Computed values

- Cl replacing Si at the (211) twin in C11b-structured MoSi2, 1 solute atom per 0.85 nm²: RPBE (remark: not checked against measurements) lowest segregation energy, referenced to a substitutional site in bulk MoSi2 (negative values favour segregation) -1.57 eV